Calculated properties

CsTl2BS3 in P21/m, No. 11 was studied in r2SCAN+rVV10, where its main component V_zz of the EFG tensor at B equals 2.33 ×10²¹ V/m², its η_Q(B) equals 0.11, its absolute value of eQV_zz/h at the boron nucleus equals 2.29 MHz and its highest-frequency B NQR line equals 1.15 MHz.
Ba2Pd4In3Ga in P-4m2, No. 115 was studied in r2SCAN meta-GGA, where its main component V_zz of the EFG tensor at Ba equals -1.88 ×10²¹ V/m², its η_Q(Ba) equals 0.31, its absolute value of eQV_zz/h at the barium nucleus equals 10.7 MHz, its highest-frequency Ba NQR line equals 5.44 MHz, its main component V_zz of the EFG tensor at Ga equals 3.07 ×10²¹ V/m² and its η_Q(Ga) equals 0.00.